adsorption structure of HBr on bare, non-hydroxylated m-ZrO2(-111), not dissociated, surface concentration 0.75E14 cm-2 | r2SCAN+rVV10 (remark: at best metastable, as a reacted form is lower in r2SCAN+rVV10) | shortest bond from adsorbate Br to surface Zr: 3.09 Å | largest change in Br-H bond length on adsorption: 0.006 Å
the reaction CH3CH2C* → CH3CHC* + H* on Al-terminated γ-TiAl(110) | harmonic transition-state theory on r2SCAN+rVV10//rev-vdW-DF2 (remark: the same calculation in rev-vdW-DF2 missed its lab check on barriers; the slab's lower magnetic state isn't used) | log10 of the forward rate constant in s⁻¹ (200 °C): 3.8 | log10 of the forward rate constant in s⁻¹ (300 °C): 5.4 | log10 of the forward rate constant in s⁻¹ (400 °C): 6.5 | log10 of the backward rate constant in s⁻¹ (300 °C, per site at unit coverages): 4.5
amorphous Si3N4, one Ar atom, at one cell's bottleneck, centred 1.92 Å from the nearest atom of the undisturbed glass, closest contact Ar to N 2.36 Å | rev-vdW-DF2 on r2SCAN+rVV10 geometries (remark: not checked against measurements; a learned potential made the glass; bonds of the glass change; the gas only turns or shifts at the saddle; counted from a lower form of the glass; a lower path may be missing) | barrier to permeation (highest point of the easiest path through the glass, relative to the free gas): 7.94 eV | barrier to diffusion (highest point of the easiest path through the glass, relative to the lowest site): 6.45 eV
InGaZnO4 (amorphous, low density, 5.24 g/cm³), O atom (bonded to 2 Ga and 2 Zn; 2.25 Å from the defect) at interstitial H (charge -1; as a hydroxyl; nearest metals Ga at 2.6 Å, In at 2.7 Å, In at 2.7 Å, In at 2.9 Å and Zn at 3.0 Å) | LAK on r2SCAN geometries (remark: such values missed their lab check; a learned potential made the glass; metals trap two of the electrons, and in HSE06 such forms are almost never as stable as charge +1; includes a lasting rearrangement of the glass) | quadrupole coupling C_Q of ¹⁷O: 2.90 MHz
bare Si(100), with buckled dimers (p(2×2)) | HSE06 ΔSCF on r2SCAN+rVV10 geometries | core-level Si 2p3/2 binding energy (interior line, about 4 Å deep, from the vacuum level, calibrated to one measured line): 104.29 eV
bare (0001) face of ruthenium, reaction Ru(tmm)(CO)3 → C7H5O3Ru* + H* (by C-H scission; Ru(tmm)(CO)3 = tricarbonyl(trimethylenemethane)ruthenium) at a full inhibitor layer of HCOOH (bound by HCOOH → CHO2* + ½ H2; 7.6 per nm²), 1.57 nm² supercell, gas pressure 10 Pa | transition-state theory on optB88-vdW//r2SCAN+rVV10 (remark: not checked against measurements; a higher saddle may lie on the way; an unconfirmed saddle; the inhibitors move aside, over an unknown barrier; with estimated vibrations) | log10 of the rate constant of the reaction from the adsorbed state in s⁻¹ (250 °C): -17.3
reaction H2O* + Cl* → HCl* + OH* on the Al/Rh-terminated RhAl(110) surface | harmonic transition-state theory on RPBE//rev-vdW-DF2 | log10 of the forward rate constant in s⁻¹ (200 °C, per site at unit coverages): 5.0 | log10 of the forward rate constant in s⁻¹ (300 °C, per site at unit coverages): 6.5 | log10 of the forward rate constant in s⁻¹ (400 °C, per site at unit coverages): 7.6 | log10 of the backward rate constant in s⁻¹ (300 °C, per site at unit coverages): 11.7
gaseous [InCl2(NMe2)]2 | PBE0-D3(BJ) | dipole moment: 0.24 D | HOMO energy: -8.05 eV | theoretical HOMO-LUMO gap: 6.12 eV | zero-point energy: 448.9 kJ/mol | standard entropy at 298 K: 593 J/(mol K) | harmonic wavenumber of the strongest infrared band: 939 cm-1
V_O defect in the interface region of Si4O5N2 on Si(001), site in the amorphous Si4O5N2 film, 4.3 Å off interface 1, CN = 2 (Si) | HISS (remark: one site in one model; shallow levels aren't counted) | stable charge across the gap of Si: 0.00 e
alpha-cristobalite SiO2 (101) surface, single silanol coverage 4.9 /nm², reaction O-Sn(NMe2)3* + H2O → O-Sn(NMe2)2(OH)* + HNMe2 (co-reactant's ligand exchange; following O-H* + Sn(NMe2)4 → O-Sn(NMe2)3* + HNMe2; the grafted Sn is bonded to one O of the surface), 1.63 nm² slab cell | r2SCAN+rVV10 | zero-point correction to the activation barrier (from the adsorbed state): -0.05 eV | zero-point correction to the transition-state energy (relative to the separated reactants): 0.05 eV | zero-point correction to the adsorption energy before reaction: 0.11 eV | zero-point correction to the reaction energy (from the separated reactants to the separated products): 0.08 eV
clean germanium (100) surface with p(2×2) ordering of buckled dimers, SiH3Cl adsorbed, lateral cell area: 1.28 nm² | transition-state theory on r2SCAN+rVV10 | Arrhenius activation energy of molecular desorption (250 °C): 0.34 eV | log10 of the prefactor of molecular desorption in s⁻¹ (250 °C): 15.1 | log10 of the rate constant of molecular desorption in s⁻¹ (150 °C): 11.0 | log10 of the rate constant of molecular desorption in s⁻¹ (250 °C): 11.8 | log10 of the rate constant of molecular desorption in s⁻¹ (350 °C): 12.3 | log10 of the rate constant of molecular desorption in s⁻¹ (450 °C): 12.7
TiSi2(001) (Strukturbericht C54, clean surface), F atom (bonded to B) of intact adsorbed BF3, at a coverage of 0.64/nm² | PBEsol ΔSCF on r2SCAN+rVV10 geometries (remark: its lab check passed, but had no case like this; the thin slab distorts; the surface is metastable, as it has a lower form) | core-level F 1s binding energy (from the Fermi level, calibrated to one measured line): 686.18 eV
P2 adsorbed on Ir(211) | r2SCAN+rVV10//rev-vdW-DF2 (remark: the same calculation in rev-vdW-DF2 missed its lab check; a pose with a barely broken bond is lower; some starts fell apart, so it may be short-lived) | formation energy (against PH3(g) and H2(g)): -4.50 eV
isolated Cr atom on a suspended pristine 1T-PtSe2 monolayer | HSE06+rVV10 on r2SCAN+rVV10 geometries (remark: the same calculation in r2SCAN+rVV10 missed its lab check; may not be converged) | energy relative to the free atom (at the transition state for passing through): -0.33 eV
reaction Ni(dmap)* → Ni* + dmap* on Ni/Si-terminated NiSi(111), dmap: 1-dimethylamino-2-propoxide | rev-vdW-DF2 (remark: this method missed its lab check) | activation barrier from the adsorbed reactant: 1.10 eV
bare (111) face of copper, (cyclopentadienyl)tris(dimethylamido)hafnium adsorbed on a full inhibitor layer of pyrrole (bound by pyrrole → C4H4N* + ½ H2; 4.0 per nm²), less one molecule per cell,, lateral cell area: 1.48 nm² | rev-vdW-DF2//r2SCAN+rVV10 (remark: not checked against measurements) | molecular adsorption energy (negative if bound): -0.95 eV
amorphous indium gallium zinc oxide with an atomic ratio of In:Ga:Zn = 2:1:1, O atom (of a hydroxyl; neighbours Ga at 1.87 Å (which has 4 O), In at 2.15 Å (4 O); H at 1.007 Å; 1.01 Å from the defect) at an O vacancy holding two H (charge +2; as one H on metal and a hydroxyl; the missing O was bonded to 1 In, 1 Ga and 2 Zn; nearest metals In at 1.8 Å, Zn at 2.0 Å, Zn at 2.2 Å, Ga at 2.4 Å and Zn at 3.6 Å) | r²SCAN (remark: such values missed their lab check; a learned potential made the glass) | quadrupole coupling C_Q of ¹⁷O: 6.21 MHz | field-gradient asymmetry η: 0.36
the gas-phase dissociative electron attachment e⁻ + ZnEtF → ZnEt + F⁻ | PBE0-D3(BJ)//ωB97X-D3(BJ) (remark: not checked against measurements) | thermochemical threshold energy at 0 K: 2.09 eV
gas-phase ion-pair dissociation e⁻ + CHFClBr → CFClBr⁺ + H⁻ + e⁻ | r2SCAN-D4//ωB97X-D3(BJ) (remark: not checked against measurements) | thermochemical threshold energy at 0 K: 11.31 eV
tantalum phosphide (TaP) [#109], isolated 2.28 nm thick (001) slab, 16 atomic layers thick, inequivalent surfaces, Ta termination on top, in-plane current along the less conductive <100> direction at 300 K | RPBE on rescaled r2SCAN geometries (remark: not checked against measurements; functionals differ widely on its moments) | ballistic conductance per width: 8.06 G₀/nm | ballistic conductance per cross-sectional area: 0.272 ×10¹⁵ S/m² | ratio to the bulk's ballistic conductance per area: 5.40 | ratio to the bulk's conductivity (at the same constant relaxation time): 3.81 | share of the ballistic conductance in the majority spin channel: 55 %
the reaction Rh(acac)(CO)2(g) + 3 N2O(g) → Rh(s) + 7 CO(g) + 7/2 H2(g) + 3 N2(g), acac: acetylacetonate | ωB97M(2) with measured sublimation enthalpies (remark: the same calculation in ωB97M-V missed its lab check) | reaction enthalpy at 298 K: -3.60 eV
gas-phase silylation reaction AlH(CH3)2 + SiH4 → Al(SiH3)(CH3)2 + H2 | transition-state theory with Eckart tunneling on r2SCAN-D4//ωB97X-D3(BJ) (remark: not checked against measurements) | log10 of the rate constant in cm³ molecule⁻¹ s⁻¹ (100 °C, high-pressure limit): -23.7 | log10 of the rate constant in cm³ molecule⁻¹ s⁻¹ (200 °C, high-pressure limit): -21.5 | log10 of the rate constant in cm³ molecule⁻¹ s⁻¹ (300 °C, high-pressure limit): -19.9 | log10 of the rate constant in cm³ molecule⁻¹ s⁻¹ (400 °C, high-pressure limit): -18.8
dysprosium oxide (Dy2O3) [#206], Ga_Dy, site 8a, first coordination shell 6 × O, average site–O distance 2.28 Å | HSE06 (remark: the carriers may be the host's own; a charge may not be stable; a further charge may be stable) | highest stable charge: 2 e
gaseous RuOI⁻, anion of: iodooxoruthenium | ωB97M-V//ωB97X-D3(BJ) | ground-state spin multiplicity: 5